Q: What does HSE12s give for a (101)-oriented film of Hf3Ru2Pd (approx. thickness: 12 Å, orientation: {310} (parent cubic basis))?
A: The work function φ is 3.59 eV.